crystal  symmetry  case  theory  remark  result
an extra O atom in amorphous Ta36Si14N50  -  in one cell, at the highest saddle of the easiest endless path, with nearby atoms Si 1.67, Ta 2.02, Ta 2.08 Å away  r²SCAN  a learned potential made the glass; no mode is imaginary here, as the unstable one also moves the host  wavenumber of the lowest of three localised oxygen modes in a rigid host 233 1/cm; frequency of the second-lowest of the three oxygen vibrational modes with the host held fixed 621 1/cm; ν_max of the three O modes (host fixed) 705 1/cm
fluorinated In₂O₃(111) surface of the bixbyite phase at a F coverage of 3.4 nm⁻²  -  reaction InI* + F* + HI(g) → InI2* + HF(g) at a top In atom (originally bonded to 3 O and 3 F), 1.78 nm^2 surface supercell  rev-vdW-DF2//r²SCAN+rVV10  not checked against measurements; a state may be metastable  reaction energy for uptake of the ligand -0.37 eV
symmetric Σ11(332) grain boundary with a [1-10] tilt axis in fcc Au  -  -  PBEsol with spin–orbit coupling + Landauer transport  the same calculation in r2SCAN missed its lab check  area-specific resistance 0.287 fΩ m²; mean electron reflectivity 19.6 %; Landauer conductance divided by cross-sectional area 0.6848 ×10¹⁵ S/m²
gas-phase dissociative ionization e⁻ + SnH2Ph → SnH2⁺ (as loosely held pieces) + Ph + 2 e⁻  -  -  r²SCAN-D4//ωB97X-D3(BJ)  not checked against measurements  thermodynamic energy threshold E_thr at 0 K 9.93 eV
SrZn₂  Imma  r2SCAN cell and atomic positions, with b > c > a  LAK  -  ballistic conductance per unit area across the (001) plane 0.377 ×10¹⁵ S/m²; ballistic conductance per unit area across the (100) plane 0.374 ×10¹⁵ S/m²; ballistic conductance per unit area across the (010) plane 0.389 ×10¹⁵ S/m²; ballistic conductance per unit area across the (110) plane 0.377 ×10¹⁵ S/m²; ballistic conductance per unit area across the (101) plane 0.382 ×10¹⁵ S/m²; ballistic conductance per unit area across the (011) plane 0.382 ×10¹⁵ S/m²
pristine (100) facet of Cu  -  ordered monolayer of the phosphonic acid C4H11O3P (R-PO(OH)2 → RPO3H* + ½ H2, R = butyl), surface density 3.94 molecules per nm², 1 in each cell  optB88-vdW on rev-vdW-DF2 geometries  not checked against measurements  energy of reaction per attached molecule starting from the unfunctionalised substrate and the gas (negative if downhill) -2.16 eV
gas-phase O-loss channel [MoOBr₂]⁺ → [MoBr₂]⁺ + O  -  -  ωB97M-V//ωB97X-D3(BJ)  not checked against measurements  D(0 K) 5.90 eV
Cl at the Ir(111)/TiN(111) coincidence interface with Ti-terminated TiN  -  A = 1.02 nm² per solute, coincidence lattice of 16:13 surface meshes, azimuthal rotation 13.9°, TiN strained by 0.8% and 0.8%  GGA-PBEsol  the same calculation in r2SCAN missed its lab check; an idealized interface, with no sites tried inside the TiN; the conductor would break within itself first  solute-induced change in the work of separation per solute atom in the Rice-Wang model, solute on the Ir side after fracture (negative = embrittling) -4.39 eV
interstitial Mo solute atom in amorphous Si:H with c_H = 10 at.%  -  charge state +1, EF at midgap, averaged over the lowest-energy site of each cell  HSE06 on r²SCAN geometries  not checked against measurements; a learned potential made the glass; charge or spin leaves the guest in some cells; an electronic state is unsure; the glass settled further in some cells  solution energy (atomic Mo reference) -4.62 eV
wurtzite GaN  P63mc  K on Ga's site, net spin 1 μB at charge -1 and 0 μB at charge -2  DD-r²SCAN  -  mass-weighted displacement ΔQ between charge states -1 and -2 2.22 amu^½ Å; ΔR_max between charge states -1 and -2 0.19 Å
ZrSi2-type hafnium disilicide  -  -  r²SCAN  not checked against measurements  ballistic conductance per unit area across the (111) plane 0.376 ×10¹⁵ S/m²; ⟨G/A⟩ in the ballistic limit, averaged over all plane normals 0.337 ×10¹⁵ S/m²
conversion of adsorbed CH₃CH and adsorbed oxygen into adsorbed CH₂CH and adsorbed OH on Mo(110)  -  -  RPBE//rev-vdW-DF2  not checked against measurements  energy of reaction with all species adsorbed separately 0.55 eV